Crystal	Symmetry	System	Functional	Remark	Result
O interstitial near the o-Hf0.5Zr0.5O2(100)/a-Al2O3 interface	-	4.7 Å into the orthorhombic Hf0.5Zr0.5O2 from interface 2, bonded to 1 Hf + 2 Zr at charge 0, bonded to 2 Hf + 2 Zr at charge -2	HSE	one site in one model; shallow levels aren't counted; the defect moves or rebonds away from this site; its depth differs with its charge	favored charge state at E_F = E_V of orthorhombic Hf0.5Zr0.5O2 0.00 e; equilibrium defect charge state for E_F at the orthorhombic Hf0.5Zr0.5O2 CBM -2 e
monoclinic HfO2	P21/c	Sc on Hf's site next to Sc on Hf's site, charge -1, spin 1/2, about C1 symmetry, nucleus: Hf with 7 O at 2.04 to 2.23 Å, 2.21 Å from the atom with the most spin	r2SCAN on HSE06 geometries	this charge is never the stable one; the isotropic part lacks core polarization	isotropic hyperfine coupling constant of ¹⁷⁷Hf -16.2 MHz; dipolar ¹⁷⁷Hf hyperfine coupling constant T (A∥ = a_iso + 2T) -0.65 MHz
sandwich of m-phase HfO2(010) between molybdenum (110) slabs (oxygen content raised by 5.6 atoms per nm²)	-	Hf atom (bonded to 6 O at 2.05 to 2.26 Å and 1 N at 2.09 Å; bonded to the added N; 3.2 Å into the monoclinic HfO2(010) from the electrode's outer plane) at N on O's site (1.7 Å into the monoclinic HfO2(010) from the electrode's outer plane) in a stack	r2SCAN ΔSCF	atoms' shifts narrowly missed their lab check; one small model of the interface; the frozen core made Hf's shifts 21% too large in test molecules	Hf 4f chemical shift relative to the same atom in the absence of the defect -0.37 eV
MoO2Cl2 adsorbed on Pt(111)-(2×2)-O with 0.25 ML O in fcc hollows	-	molecular adsorption, coverage 0.94 nm⁻²	rev-vdW-DF2	a bond of the surface opens	min. d(Mo–O), adsorbate Mo to surface O 1.82 Å
MoSi2 (molybdenum silicide)	I4/mmm	0.2 at.% Mo-rich	r2SCAN + dilute-defect thermodynamics	this method missed its lab check on diffusion in compounds; may not be converged with the cell's size	Q_eff for basal-plane diffusion via Si vacancies at 300 °C, E_f + E_m 1.53 eV; Q_eff (E_f + E_m) for diffusion via Si interstitials, ⊥ c, 300 °C 6.85 eV
InGaZnO4 (amorphous, quench rate = 270 K/ps)	-	Zn atom (bonded to 4 O; 3.41 Å from the defect) at an O vacancy with one H 4.0 Å away (charge +1; as H on metal; the missing O was bonded to 1 In and 2 Zn; the metals nearest to the vacant site are Zn at 1.8 Å, In at 2.2 Å, Zn at 2.3 Å, In at 2.8 Å and Ga at 3.1 Å)	HSE06 on r2SCAN geometries	such values missed their lab check; a learned potential made the glass; includes a lasting rearrangement of the glass	⁶⁷Zn quadrupolar coupling constant C_Q -24.6 MHz
thermal ALD of ZrSi2 on Si-terminated ZrSi2(021) (axes c < a < b) from Zr(N(CH3)2)3Cp, then Si3H8	-	doses: 10 Pa for 2 s then 100 Pa for 10 s, with 5 s purges	a mean-field microkinetic model on r2SCAN+rVV10//rev-vdW-DF2 (worse than guessing on published processes)	this model missed its lab check; the model has no sink for the precursor's carbon, so any that stays limits growth; no growth of ZrSi2, with solid Si3N4 favoured; that may be false, as this functional puts deposition too far uphill	net Si loading per cycle at T = 100 °C 0.00 atoms/nm²; net Zr loading per cycle at T = 100 °C 0.00 atoms/nm²
the reaction SiH3N(CH3)2* → N(CH3)2* + SiH3* on Sc/Si-terminated ScSi(010) (axes c < a < b)	-	-	r2SCAN+rVV10//rev-vdW-DF2	not checked against measurements	surface reaction energy ΔE, each adsorbate in its own cell -0.09 eV
sapphire (Al2O3)	-	H_O defect, -2 charge state, spin 1/2, H relaxed to an interstitial-like position next to its vacated site	PBEsol (partly with r2SCAN force constants) + T-matrix	not checked against measurements; the defect's scattering is probably a little low; a charged defect's resonance can depend on the cell's size; leaves out scattering by the defect's spin or reorientation	ν_res, lowest resonant scattering frequency of phonons, sharp or broad, from phase shifts 3.4 THz
clean GaN(10-10) surface after uptake of 6.1 H atoms/nm²	-	surface area of 0.99 nm² per cell	r2SCAN+rVV10	from a provisional projection	mean ICOHP of the intact N–Ga back bonds before modification, for surface N bonded to 1 H of the added atoms -7.05 eV; final-state average ICOHP of the unbroken back bonds to Ga of surface N atoms having 1 added H neighbours -5.51 eV
Si	-	(Bi_Si + N_i) complex, M_tot = 1 μ_B at q = +1, M_tot = 0 μ_B at q = 0	HSE06 + one-dimensional multiphonon theory	from an extrapolated curve; such values missed their lab check badly, and real capture can be far faster	direct multiphonon hole capture cross-section at 300 K, charge state 0 1.7e-14 cm²; direct multiphonon hole capture cross-section at 150 K, charge state 0 2.9e-14 cm²; direct multiphonon hole capture cross-section at 450 K, charge state 0 1.1e-14 cm²; nonradiative hole capture coefficient at 300 K, direct multiphonon emission, for a centre initially in charge state 0 2.6e-07 cm³/s; E_a of the hole-capture cross-section σ_p(T) around 300 K (initial charge state q = 0) -0.02 eV
the reaction AlBr2Cl* → AlBrCl* + Br* on Al-terminated D023-ZrAl3(110)	-	-	RPBE//rev-vdW-DF2	-	barrier height from the adsorbed reactant to the transition state 0.05 eV; TS energy vs. gas-phase reactant -1.38 eV
amorphous SiO2 bearing 4.1 OH groups per square nanometer	-	surface O atom (bonded to Si, and to W of the adsorbate; 0.5 Å below the adsorbate-free surface's top heavy atom; one of 2 alike) beside the adsorbed product of the step O-H* + O-WCl5* → (O)2WCl4* + HCl (earlier: WCl6 binds at O-H and loses Cl as HCl), surface coverage 0.69 nm⁻²	r2SCAN+rVV10	one small patch, and a learned potential made the glass; the surface is metastable, as it has a lower form; the product may have lower forms	length of the O–Si bond 1.64 Å; bond length between surface O and adsorbate W 1.89 Å
hexagonal La2O3	-	Ge_La defect, spin state with total moment 1 μB for defect charge 0 and 0 μB for defect charge -1, metastable form of the defect at charge -1	DD-r2SCAN	one charge is never the lowest (negative U)	(0/-) thermodynamic transition level above the valence band edge 3.44 eV; (0/-) thermodynamic transition level below the conduction band edge 2.59 eV
hydrogen interstitial (H_i) in a-In-Sn-Zn-O with In:Sn:Zn = 4:1:1	-	average over sites	r²SCAN	a learned potential made the glass; not checked against measurements; the RPA puts such levels lower in energy; some of its traps are shallow in r2SCAN, and may ionise in a larger cell	(+/-) thermodynamic transition level below the conduction band edge -1.20 eV; E_C − ε(+1/-1) after any downhill hop in each charge state -1.22 eV
reaction NiCp(NO)* → Ni(Cp)* + NO* on Ni/Si-terminated NiSi(111) precovered with 7.8 Ni per nm²	-	in-plane cell area 1.16 nm²	harmonic transition-state theory on RPBE//rev-vdW-DF2	may be too fast, as any rise to the separated fragments isn't counted	log10(k_f/s⁻¹) at 200 °C 8.6; log10(k_f/s⁻¹) at 300 °C 9.3; log10(k_f/s⁻¹) at 400 °C 9.7; log10 of the reaction probability per incident gas molecule at 300 °C 0.0
(Li, B) co-doped layered hexagonal ZnO with 4.17% Li and 4.17% B on the cation sites, layers held flat	-	zero external stress, random alloy modelled by one Zn44Li2B2O48 SQS	r2SCAN+rVV10	-	mean Bader charge on Zn atoms 1.31 e; mean Bader charge on Li atoms 0.89 e; mean Bader charge on B atoms 2.42 e; mean Bader charge on O atoms -1.34 e
H loss from Si2H6* to give SiH3SiH2* and H* on the Si-terminated (110) facet of Mo3Si already carrying 8.9 Cl adatoms per nm²	-	in-plane cell area 1.35 nm²	RPBE//rev-vdW-DF2	an adsorbed state may be short-lived; the layer rearranges into a higher form than its reference, and a lower one may exist; no saddle, and the path may rise further; the reactant is unbound in this method, so this means little	maximum energy along the proposed reaction path, relative to the adsorbed reactant 2.13 eV
gas-phase protonolysis TS for Rh(OH)2F4 + H2O → Rh(OH)3F3 + HF	-	quartet surface	ωB97X-D3(BJ)	-	breaking rhodium–fluorine bond distance 2.53 Å; Mayer bond order for the Rh-F bond being cleaved 0.20; breaking hydrogen–oxygen bond distance 1.84 Å; Mayer bond order for the H-O bond being cleaved 0.04; distance between the Rh and O atoms of the bond being made 2.40 Å; Mayer bond index for the forming Rh-O bond 0.37
the reaction AlCpCl2* → AlCl2* + (Cp)* on Al/Ru-terminated RuAl(110)	-	-	harmonic transition-state theory on RPBE//rev-vdW-DF2	-	log10 of the reaction probability per incident gas molecule at 300 °C 0.0
initial complex formed between CuI and CH3OH in the gas phase before the oxidative-addition step that yields CuH(CH3O)I	-	total electron spin 0	ωB97X-D3(BJ)	-	length of the O–H bond that is cleaved in the reaction 0.96 Å; bond order (Mayer) of the O–H bond broken on going from reactants to products 0.95; r_Cu–O (bond formed during the reaction) 1.98 Å; Cu-O Mayer bond order (bond formed by the reaction) 0.34; r_Cu–H (bond formed during the reaction) 2.54 Å; Cu-H Mayer bond order (bond formed by the reaction) 0.00
(Zn, Ti) co-doped layered hexagonal AlN with 8.33% Zn and 8.33% Ti on the cation sites, layers held flat	-	film constrained in plane to the (0001) net of the wurtzite phase, equibiaxial strain -3%, alloy modeled by one Al40Zn4Ti4N48 SQS	GGA-PBEsol	not checked against measurements	relative energy (wurtzite film = 0) 556.5 meV per formula unit
polar Pca2₁ HfO2 with cation-site fractions of 6.25% Ca and 6.25% W	-	zero external stress, random alloy modelled by one Hf28Ca2W2O64 SQS	r2SCAN+rVV10	-	mean BEC of Ca 2.57 e; mean BEC of Hf 5.23 e; mean BEC of W 6.62 e; mean BEC of O -2.58 e
one additional C atom incorporated in an amorphous TaN matrix	-	single model cell, deepest site, distances to Ta of 2.10, 2.10, 2.11, 2.28, 2.34, 2.39 Å, excluding zero-point vibrations	r²SCAN	not checked against measurements; the glass itself settled at a site, which makes this unsure; a most stable site has a host atom moved to another place, and a lower one may have been missed; a learned potential made the glass	E_s at the most stable site per atom (diamond reference) -1.25 eV